Computed values

Task: estimate the HSE06 result for O on C's site next to a vacancy of Si in 4H-SiC (P63mc) (4H polytype, charge -1, spin 1/2, on the hexagonal site of C and the quasi-cubic site of Si, about C1 symmetry, nucleus: C with 3 Si at 1.78 to 1.80 Å, 3.33 Å from the atom with the most spin).
Answer: ¹³C isotropic hyperfine parameter a_iso 20.2 MHz, axial component b of the carbon-13 hyperfine tensor (A∥ = a + 2b) 4.49 MHz, integrated spin magnetization in the atom's Voronoi volume 0.047 electrons, PAW-sphere s spin population of the atom 0.004 electrons and PAW-sphere p spin population of the atom 0.024 electrons